Calculated properties

According to WC, rhombohedral Cu2Cd3P10 [R3m] (uniaxial strain ε = +1% along [1-100]) (remark: doubtful) has a conduction-band effective mass of 0.23 m₀.
At the PW91 level, orthorhombic PbGeSSe [Pmc21] ((010) plane strained biaxially by -1.5%) shows a conduction-band effective mass of 0.23 m₀.
According to mBJ, tetragonal SrPbTi2O6 [P4/mmm] ((001) plane strained biaxially by +2.25%) has a conduction-band effective mass of 0.86 m₀.
According to PBEsol, a sheet of Sb2AsPSe8 (remark: doubtful: the gap is so narrow that the bands may be inverted) has a conduction-band effective mass of 0.27 m₀.
At the r2SCAN level, monoclinic SiGe5N8 [Pm] ((001) plane strained biaxially by -3%) shows a conduction-band effective mass of 0.31 m₀.
At the PBE+D3(BJ) level, trigonal Cd5PbS5Se [P3m1] (pressure: 0.5 GPa) shows a conduction-band effective mass of 0.22 m₀.
At the BLYP level, InF3 [Pm-3m] shows a conduction-band effective mass of 0.38 m₀.
According to PBE, rhombohedral Al5PAs2Sb2 [R3m] has a conduction-band effective mass of 0.12 m₀.
At the r2SCAN+D4 level, trigonal In2SSe2 [P3m1] shows a conduction-band effective mass of 0.25 m₀.
According to PBEsol, orthorhombic Ba3ZrTi2O9 [Pmm2] (uniaxial strain ε = +1% along [001]) has a conduction-band effective mass of 0.71 m₀.
At the PBE level, SnSi11 [Cm] (remark: doubtful: the gap is so narrow that the bands may be inverted) shows a conduction-band effective mass of 0.28 m₀.
According to PBEsol, tetragonal YGaAl2N4 [P-42m] has a conduction-band effective mass of 0.23 m₀.